| compound | symmetry | system | observed | theory | electron affinity [eV] |
|---|---|---|---|---|---|
| (11-20)-oriented ordered Cd0.5Zn0.5Te surface | P3m1 | 11.3 Å film | - | DFT-PBE | 3.8 |
| (11-20)-oriented AsGa2N surface | P3m1 | 3.6 Å film | - | DFT-PBEsol | 3.3 |
| (110)-oriented B3 AlSb surface | - | 4.4 Å film | electron affinity = 3.65 eV (single crystal, (110) face, photoelectric threshold minus gap) | rVV10 | 3.7 |
| (110)-oriented zinc-blende Si0.5Ge0.5 surface | - | 9.9 Å film, hydrogen-capped | - | DFT-HSE06 | 3.2 |